Within DFT (PBEsol), a neutral O vacancy (V_O) (next to 1 Sn) in La6SnO12 [R-3] (38-atom cell) is found to have a D(E) averaged from about 0.4 eV below to about 0.4 eV above EF of 0.852 states/eV per atom.

Within r2SCAN meta-GGA, a neutral vanadium vacancy (Vac_V) (site 2 of 2) in Cs2NaVF6 [R-3m] (40-atom cell, from the pure elements) (remark: doubtful: the run may have ended in a false, metastable or unconverged electronic or spin state) is found to have a formation enthalpy of 10.7 eV.

Within HSE06 hybrid DFT, C on the N site (C_N) (site 4 of 7) in Al2B5N7 [R3m] (3.57% C) (remark: doubtful: the moment doesn't fit the electron count, so bands are partly filled on this k-mesh) is found to have a calculated largest gap near EF of 3.511 eV, a calculated E_LUMO − E_HOMO of 0.000 eV, a total magnetic moment per cell of 0.555 Bohr magnetons and a maximum local spin moment of 0.073 Bohr magnetons.

Within optB88-vdW, Ru on the Au site (Ru_Au) in A15 Ta3Au (1 in 8) is found to have a D(E) averaged from about 0.4 eV below to about 0.4 eV above EF of 1.033 states/eV per atom.

LiInSi2O6 clinopyroxene(001) surface (5.1 Å film) was studied in DFT (PBEsol), where its ionisation energy equals 6.1 eV.

O on the N site (O_N) (next to 2 Al, 1 Ga and 1 In) in InGaAl3N5 [Cm] (1 in 15) was studied in DFT (PBEsol), where its energy of substitution equals -1.2 eV.

Al on the Ga site (Al_Ga) in Ti2GaC [R3m] (25% Al) was studied in WC, where its D(E) averaged from about 0.4 eV below to about 0.4 eV above EF equals 0.423 states/eV per atom.

Within MS0, Ag on the In site (Ag_In) in Rh7In [Fm-3m] (1 in 4) is found to have a D(E) averaged from about 0.4 eV below to about 0.4 eV above EF of 1.018 states/eV per atom.

P substituting for C in Zr3AlC2 MAX phase [P63/mmc] (1 in 12) was studied in SG4, where its D(E) averaged from about 0.4 eV below to about 0.4 eV above EF equals 0.314 states/eV per atom.

Within r2SCAN meta-GGA, a neutral Si vacancy (V_Si) (site 2 of 2) in SnGe3Si [Cm] (30-atom cell, from the pure elements) is found to have a formation enthalpy of 2.7 eV.

Rh substituting for Mo in 3R-MoS2 [R3m] (1 in 16) was studied in r²SCAN+rVV10 (remark: doubtful: it includes the strain energy of another functional's geometry), where its energy of substitution equals 4.2 eV.

Within HISS, the (10-10) surface of Ru3Ir [P63/mmc] (9.3 Å film) is found to have a workfunction of 5.1 eV.

Within N12, a neutral Cu-on-Al antisite defect (Cu_Al) in RhPdCuAl [F-43m] (32-atom cell, from the pure elements) is found to have a formation enthalpy of 2.4 eV.

Within DFT-LDA, a neutral I vacancy (V_I) in TlMnAsI6 [P312] (27-atom cell, from the pure elements) (remark: doubtful: it includes the strain energy of another functional's geometry) is found to have a formation enthalpy of 2.5 eV.

A neutral Cu vacancy (V_Cu) in ScCu2Al3 [P6/mmm] (36-atom cell) was studied in DFT-LDA, where its D(E) averaged from about 0.4 eV below to about 0.4 eV above EF equals 0.316 states/eV per atom.

Within r²SCAN+rVV10, Ga substituting for Pt in A15 V3Pt [Pm-3n] (1 in 8) is found to have an energy of substitution of 0.5 eV.

The (110) surface of Fe5Al4Si [P4/mmm] (4.0 Å film) was studied in DFT (PBEsol), where its workfunction equals 4.5 eV.

InFeIr2O7 [Imma] was studied in PET-OMat-S (machine-learned potential) (remark: not the ground state), where its largest normal-mode wavenumber at the simulation cell's Brillouin-zone center equals 735.0 cm⁻¹ and its energy of mixing ΔE_mix (reference states: In2Ir2O7 and Fe2Ir2O7, both in space group Fd-3m) equals -8.691 meV per atom.

A neutral P vacancy (site 1 of 2) in In4P3As [P-4m2] (32-atom cell, from the pure elements) was studied in BEEF-vdW (remark: doubtful: it includes the strain energy of another functional's geometry), where its formation enthalpy equals 2.0 eV.

Within PBEsol+D3(BJ), Se on the As site (Se_As) (site 3 of 4) in InGa5N2As4 [Pm] (1 in 8) is found to have a calculated E_LUMO − E_HOMO of 0.000 eV.

Within DFT (PBEsol), Ga4Al2As3P3 [C2] is found to have a mean atomic volume of 21 Å³ per atom.

Within r²SCAN+D3(BJ), AgCoCl3 [Cmc2_1] (remark: not the ground state) is found to have an E_form of -0.9 eV per atom.

Within HSEsol, the (101) surface of WGe2 [I4/mmm] (12.3 Å film) (remark: doubtful: it includes the strain energy of another functional's geometry) is found to have a γ_surf of 1.9 J/m².

Within HSE12s, Se substituting for P in LaYP2 [R-3m] (25% Se) is found to have a D(E) averaged from about 0.4 eV below to about 0.4 eV above EF of 0.210 states/eV per atom.